Calculations on CaZrTa$_{2}$O$_{8}$ (calcium zirconium tantalum oxide) [C2, #5] (-0.5% (100) biaxial strain) with DFT-PBEsol yield a largest Zr–ligand distance in the first coordination shell of 2.363 Å and a relative change in the (100) interplanar spacing of 0.336 %.